Computed values

We ran r²SCAN on Sb at the coincidence interface of Cu(111) with β-Si3N4(0001) (most stable site, one solute atom per 0.50 nm², matched at 9:1 surface cells, rotated by 0°, Si3N4 strained by -0.3% and -0.3%) (remark: an idealized interface, with no sites tried inside the Si3N4) and found that its d_min(Sb-Cu) at the Sb solute is 2.55 Å, its d_min(Sb-N) at the Sb solute is 3.43 Å, its Q_Bader(Sb solute) is 0.10 e, its magnetic moment of the Sb solute (Hirshfeld) is 0.00 Bohr magnetons and its Voronoi atomic volume of segregated Sb is 14.7 Å^3.